Calculated properties

formula, symmetry, functional, result
TiGeWO₆, Cmmm, r2SCAN meta-GGA, lowest optical vibration at Γ 113 cm⁻¹
GdTiMoO₆, Pmc2₁, r2SCAN+U, lowest optical vibration at Γ 38 cm⁻¹
Na₂NiTiO₄, C2/c, r2SCAN+U, lowest optical vibration at Γ 141 cm⁻¹
SrRu₂O₆, P-31m, r2SCAN meta-GGA, lowest optical vibration at Γ 127 cm⁻¹
NiTiO3, R3c, r2SCAN+U, lowest optical vibration at Γ 197 cm⁻¹
TiV₂O₆, Pmn2₁, r2SCAN+U, lowest optical vibration at Γ 145 cm⁻¹
Li₂CaGe₂Te₄, R-3m, r2SCAN+rVV10, "lowest optical vibration at Γ 33 cm⁻¹; highest vibration at Γ, with the longitudinal shift 343 cm⁻¹; mean frequency of the polar vibrations 40 cm⁻¹"
CoTiTa₂O₈, C2/m, r2SCAN+U, lowest optical vibration at Γ -30 cm⁻¹
Ta₂V₄O₉, P-3c1, r2SCAN+U, lowest optical vibration at Γ 69 cm⁻¹
LiGdTi2O6, Cmc21, r2SCAN meta-GGA, lowest optical vibration at Γ 72 cm⁻¹
Mg₃Cd₄SnTe₈, R3m, r2SCAN+rVV10, lowest optical vibration at Γ 22 cm⁻¹; top vibration frequency 282 cm⁻¹
LaGdCuTiO₆, P-1, r2SCAN+U, lowest optical vibration at Γ 69 cm⁻¹
LiVS₂ (lithium vanadium disulfide), P6₃/mmc, r2SCAN+rVV10, lowest optical vibration at Γ 72 cm⁻¹
InGeSiP, Pmn2₁, r2SCAN+rVV10, "lowest optical vibration at Γ 62 cm⁻¹; highest vibration at Γ, with the longitudinal shift 469 cm⁻¹; polar coupling factor 1/ε∞ − 1/ε0 0.0102"
SmFeO3, R3c, r2SCAN+U, lowest optical vibration at Γ 92 cm⁻¹
BiAsO₃, P2₁/c, r2SCAN+D4, "lowest optical vibration at Γ 38 cm⁻¹; highest vibration at Γ, with the longitudinal shift 754 cm⁻¹; static permittivity across the layers 21.82"
TlSb₃S₅, P2₁/c, r2SCAN+rVV10, "lowest optical vibration at Γ 26 cm⁻¹; highest vibration at Γ, with the longitudinal shift 352 cm⁻¹; static birefringence 4.22; lowest polar vibration 31 cm⁻¹"
La2Ge3Te5Se5, Pmn21, r2SCAN+rVV10, "lowest optical vibration at Γ 8 cm⁻¹; highest vibration at Γ, without the longitudinal shift 241 cm⁻¹"
GeS₂ (germanium disulfide), C2/c, r2SCAN+rVV10, "lowest optical vibration at Γ 32 cm⁻¹; highest vibration at Γ, with the longitudinal shift 444 cm⁻¹; largest principal static permittivity 7.0"
Y₃SbTe₆, C2/m, r2SCAN+rVV10, "lowest optical vibration at Γ 46 cm⁻¹; highest vibration at Γ, with the longitudinal shift 196 cm⁻¹; mean frequency of the polar vibrations 65 cm⁻¹"
cubic strontium manganite, -, r2SCAN+U, lowest optical vibration at Γ 180 cm⁻¹
Bi2FeTa3O12, Pc, r2SCAN+U, lowest optical vibration at Γ 34 cm⁻¹
calcite-type FeBO3, R-3c, r2SCAN+U, lowest optical vibration at Γ 222 cm⁻¹
NiTi₂O₅, C2/c, r2SCAN meta-GGA, lowest optical vibration at Γ 140 cm⁻¹
CaVO₃, P2₁/c, r2SCAN+U, lowest optical vibration at Γ 119 cm⁻¹
NiV₂O₆ (nickel metavanadate), P2₁/c, r2SCAN+U, lowest optical vibration at Γ 131 cm⁻¹
smirnite (Bi₂O₂(TeO₃)), -, r2SCAN+rVV10, "lowest optical vibration at Γ 31 cm⁻¹; highest vibration at Γ, with the longitudinal shift 767 cm⁻¹; static permittivity across the layers 16.97"
NaCd2AlTe4, Pmn21, r2SCAN+rVV10, lowest optical vibration at Γ 26 cm⁻¹; top vibration frequency 328 cm⁻¹
monoclinic bismuth iron molybdate, -, r2SCAN+U, lowest optical vibration at Γ 48 cm⁻¹
Pb₇Sb₂F₂₀, C2/m, r2SCAN+rVV10, "lowest optical vibration at Γ 16 cm⁻¹; highest vibration at Γ, with the longitudinal shift 556 cm⁻¹; static permittivity across the layers 34.58"
triclinic copper tungstate, -, r2SCAN+U, lowest optical vibration at Γ 94 cm⁻¹
V2C, P42/mnm, r2SCAN meta-GGA, "lowest optical vibration at Γ -77 cm⁻¹; highest vibration at Γ, without the longitudinal shift 751 cm⁻¹"